{"formula": "rhombohedral Hg2NiTeO6", "sg": "R-3, rhombohedral", "xc": "r2SCAN+rVV10", "remark": "not the ground state", "highest spin magnetic moment among all atomic sites [μ_B]": 1.701}
{"formula": "CeCu2Si2 (cerium copper silicide)", "case": "(100) surface slab, about 8 Å thick, with La for the outermost Ce", "xc": "PBEsol", "avg. NN distance rNN [Å]": 2.476, "geometric thickness (center to center of the outermost atoms) [Å]": 6.197, "nearest-neighbour separation between a substitutional atom and the host film [Å]": 3.122}
{"formula": "intermetallic NbNi3", "case": "(001) surface slab, about 14 Å thick, with Sn for the outermost Nb", "xc": "r2SCAN", "WF [eV]": 4.7}
{"formula": "tetragonal intermetallic NbV3Ir4", "sg": "I4/mmm, tetragonal", "xc": "BEEF-vdW", "calculated band-gap energy [eV]": 0.0}